First-principles data

At the PBEsol level, NiV5Se8 (space group P2_1/m) shows a mass per unit volume of 6.11 g cm⁻³ and a DOS at EF of 0.61 per eV per atom.